When Al(OEt)3 adsorbed on bare Cu(111) (coverage 0.67 per nm², intact) is calculated with vdW-DF2, the shortest bond length between an Al atom of the adsorbate and an Cu atom of the surface is 2.57 Å.